DFT results

| Compound | Case | Method | Remark | QCC C_Q for In-115 [MHz] |
|---|---|---|---|---|
| low-density a-InGaZnO4 model with ρ = 4.75 g·cm⁻³ | In atom (bonded to 5 O; 3.77 Å from the defect) at interstitial H (charge -1; as H on metal; nearest metals Zn at 1.6 Å, Zn at 1.7 Å, Ga at 3.7 Å, In at 3.8 Å and Zn at 3.9 Å) | LAK on r2SCAN geometries | such values missed their lab check, which had only other elements; a learned potential made the glass; usually not the lowest form at this charge; includes a lasting rearrangement of the glass; the sign means little, as η is near 1 | -256 |